Simulation summary

r²SCAN predicts that RhPdPt₆ [P4/mmm] has a C_abs/V of a small sphere in water (400–700 nm) of 11 μm²/μm³ and a C_abs/V of a small sphere in water (700–1350 nm) of 2.0 μm²/μm³.